DFT results

* Ba4P2S in I-42d, (321) surface: r²SCAN γ_surf 0.59 J m-2
* MnFe2Co3 in P-3m1, #164, (0001) face: r²SCAN γ_surf 2.88 J m-2
* Na4MgGa2SnO8 in P2/m, #10, (121) face: r2SCAN+rVV10 γ_surf 0.97 J m-2
* Ru3Rh in Amm2, (100) surface: r²SCAN γ_surf 2.66 J m-2
* Ra9Sn4O17 in I-4, #82, (210) face: r²SCAN (remark: perhaps lowered by a distortion) γ_surf 0.90 J m-2
* InTiTaO6 in P312, #149, (10-11) face: r²SCAN γ_surf 0.91 J m-2
* Li3Zn4NbSe4S4 in P-4, #81, (110) face: r²SCAN (remark: may be polar) γ_surf 0.50 J m-2
* Na2FeAlO4 in Pc, (230) surface: r2SCAN+U (remark: may be polar) γ_surf 1.29 J m-2
* BaGd7Sc7HfO16 in Cm, #8, (010) face: r²SCAN γ_surf 1.31 J m-2
* Pt2BP7F24 in Pm, #6, (011) face: r2SCAN+rVV10 γ_surf 0.09 J m-2
* Mn2C in Pnnm, #58, (210) face: r²SCAN γ_surf 2.08 J m-2
* SnGe3O8 in Cmmm, (221) surface: r²SCAN γ_surf 1.30 J m-2
* WO2 in P63/mmc, #194, (0001) face: r2SCAN+rVV10 γ_surf 0.21 J m-2
* Ba3TiSnS7 in P63, #173, (21-31) face: r²SCAN (remark: perhaps lowered by a distortion) γ_surf 0.53 J m-2
* HfTiAl2 in I4/mmm, #139, (111) face: r²SCAN γ_surf 1.93 J m-2
* V3AuC2 in P2/m, (001) surface: r²SCAN γ_surf 0.94 J m-2
* Ti12Si17As7 in Amm2, #38, (001) face: r²SCAN γ_surf 0.87 J m-2
* Fe4Pt3Au in I4/mmm, (101) surface: r²SCAN γ_surf 1.73 J m-2
* Cu2CdSiS4 in I-42m, #121, (001) face: r²SCAN γ_surf 0.39 J m-2
* TiV47Ga15BC16 in P1, (101) surface: r²SCAN γ_surf 2.27 J m-2
* CdTe3 in P-3m1, #164, (11-21) face: r2SCAN+D4 (remark: perhaps lowered by a distortion) γ_surf 0.06 J m-2
* CuZn26O27 in I4/mmm, #139, (001) face: r²SCAN γ_surf 0.85 J m-2
* CaGaAlSiN4 in P31, (0001) surface: r²SCAN (remark: may be polar) γ_surf 2.63 J m-2
* Al2Cr4O9 in P-3c1, #165, (01-12) face: r²SCAN γ_surf 1.71 J m-2